First-principles data

stepped Cu(100) surface with a single Hf adatom at a close-packed step
functional: RPBE
remark: the same calculation in r2SCAN+rVV10 missed its lab check on barriers; the adatom is metastable, as it's lower once it enters or rearranges the surface
hopping barrier along the step's foot: 0.327 eV
barrier for descending the step by a hop, from its upper edge: 1.256 eV
barrier for descending the step by exchange, from its upper edge: 0.213 eV

single Bi adatom at a type-A step edge (square microfacet) of Co(0001)
functional: r²SCAN+rVV10
remark: this method missed its lab check on barriers
hopping barrier along the step's foot: 0.269 eV
barrier for descending the step by a hop, from its upper edge: 0.721 eV
barrier for descending the step by exchange, from its upper edge: 0.354 eV

single W adatom at a type-A step edge (square microfacet) of Ru(0001)
functional: PBEsol
remark: the same calculation in r2SCAN+rVV10 missed its lab check on barriers; the adatom is metastable, as it's lower once it enters or rearranges the surface; the saddle is unconfirmed
hopping barrier along the step's foot: 1.244 eV